Task: estimate the HSE06 result for orthorhombic Zn₂OCl₂ (#70) (uniaxial strain ∥ [001]: +1.5%, transverse dimensions constant).
Answer: mean electron mass 0.32 m_e